1. NaInO2 (sodium indate) (R-3m), (10-11) slab, top layer a half-occupied layer of Na, then O: DFT-r2SCAN out-of-plane displacement of outer sodium atoms (positive away from the slab centre) -0.09 Å
2. Sr3Fe2WO9 (C2/m), (100) slab, top layer O, then O, from the bulk band edges: r2SCAN+U EA 3.80 eV
3. Cs2MnBr4 (cesium tetrabromomanganate(II)) (Pnma), (100) slab, top layer Cs, then Br and Cs, from the bulk band edges: DFT-HSE06 EA 0.90 eV
4. SmPdSb (P63/mmc), (0001) slab, top layer a half-occupied layer of Sm, then PdSb: DFT-r2SCAN scalar surface stress ½ Tr f (positive if tensile) -0.4 N/m